CdZn2SSe2 [#8] by MACE-MPA-0 (machine-learned potential) → volume 24.4 Å³/atom
Ni3Sn2Sb2 [#12] by PW91 → volume 19.0 Å³/atom